First-principles data

* hexagonal LaZnGa [P6_3mc, No. 186], (10-12) surface plane: PET-MAD, on structures that it relaxed and DFT didn't (remark: on the Zn side of (10−12), with the saddle 0.08 eV below the gas) energy barrier for dissociating gaseous N2 on the surface from a machine learning force field (MLFF), with structures optimised by the same model 0.00 eV